Simulation summary

r²SCAN run on α-germanium, As substitutional neighboring a B substitutional, at the measured lattice, charge 0 (remark: such values missed their lab check; one k-point can split like atoms by about 0.3 eV) finished: mean initial-state Ge 2p binding energy shift of 3 atoms at 2.7 Å from the defect centre, relative to the pristine crystal = -0.03 eV, mean initial-state Ge 2p binding energy shift of 3 atoms at 3.1 Å from the defect centre, relative to the pristine crystal = 0.38 eV, mean initial-state Ge 2p binding energy shift of 5 atoms at 4.1 Å from the defect centre, relative to the pristine crystal = -0.04 eV, mean initial-state Ge 2p binding energy shift of 3 atoms at 4.8 Å from the defect centre, relative to the pristine crystal = -0.04 eV, mean initial-state Ge 2p binding energy shift of 3 atoms at 5.1 Å from the defect centre, relative to the pristine crystal = 0.11 eV, mean initial-state Ge 2p binding energy shift of 2 atoms at 5.6 Å from the defect centre, relative to the pristine crystal = -0.09 eV
r²SCAN run on hexagonal germanium(IV) oxide, vacancy on the Ge sublattice, charge -2 (remark: such values missed their lab check) finished: Ge 2p binding energy shift relative to defect-free bulk in the initial-state approximation (single atom 4.1 Å from the defect centre) = -1.54 eV, O 1s binding energy shift relative to defect-free bulk in the initial-state approximation (single atom 4.2 Å from the defect centre) = -1.64 eV, initial-state O 1s core-level binding-energy shift relative to the perfect crystal (single atom 4.5 Å from the defect center, lower value of the 2 inequivalent sites at that distance) = -1.91 eV, O 1s BE(defective) − BE(pristine), initial state only, single atom, higher-valued of 2 kinds of site at 4.5 Å from the defect centre = -1.45 eV, O 1s binding energy shift relative to defect-free bulk in the initial-state approximation (single atom 5.9 Å from the defect centre) = -1.56 eV, O 1s binding energy shift relative to defect-free bulk in the initial-state approximation (single atom 6.0 Å from the defect centre) = -1.88 eV
r²SCAN run on zinc blende Si₀.₅Ge₀.₅, P atom occupying a Ge lattice site neighboring a vacancy on the Si sublattice, an ordered alloy, charge +1 (remark: such values missed their lab check; one k-point can split like atoms by about 0.3 eV) finished: Ge 2p binding energy shift relative to defect-free bulk in the initial-state approximation (single atom 2.8 Å from the defect centre) = 0.52 eV, mean initial-state Ge 2p binding energy shift of 2 atoms at 3.0 Å from the defect centre, relative to the pristine crystal = 0.71 eV, mean initial-state Ge 2p binding energy shift of 5 atoms at 4.0 Å from the defect centre, relative to the pristine crystal = 0.22 eV